Computed values

rock salt yttrium antimonide (Fm3̄m), (001) face, 9.2 Å film by DFT-PBE => electron work function 3.86 eV
C54 TiSi2 (Fddd), (100) surface, 8.4 Å film by RPBE => electron work function 3.84 eV; vs measured: TiSi2 (Fddd): work function 4.1 eV